Computed values

formula  space group  system  theory  remark  result
TaC (tantalum(IV) carbide)  Fm-3m  (111) surface plane, one face of a slab cut with steps, 15.5 Å thick, lateral cell 6.31 by 6.31 Å, included angle 60°, Ta lying 1.18 Å under that face's outermost atom  r2SCAN meta-GGA  -  Bader charge 1.67 e; shortest Ta-C distance 2.076 Å
TiC (titanium(IV) carbide)  Fm-3m  (111) surface plane, 17.5 Å slab, with a stepped cut in a cell of 6.12 × 6.12 Å at 60°, for the Ti atom 1.28 Å below the outermost atom  r2SCAN meta-GGA  r2SCAN probably overstates the clean faces' magnetism  Bader charge 1.58 e; shortest Ti-C distance 2.015 Å; atomic magnetic moment 0.06 μB
ZnS (zinc monosulfide)  F-43m  (111) surface plane, one face of a slab cut with steps, 18.7 Å thick, lateral cell 7.63 by 7.63 Å, included angle 60°, Zn lying 1.45 Å under that face's outermost atom  r2SCAN meta-GGA  may depend on the slab's thickness  Bader charge 1.01 e; shortest Zn-S distance 2.367 Å
Pt (platinum)  Fm-3m  (110) surface plane, Pt site 1.10 Å under the highest surface atom, stepped slab, 15.3 Å thick, 2.79 × 7.88 Å² cell  r2SCAN meta-GGA  a lower, probably false magnetic state was set aside  Bader charge 0.00 e; shortest Pt-Pt distance 2.681 Å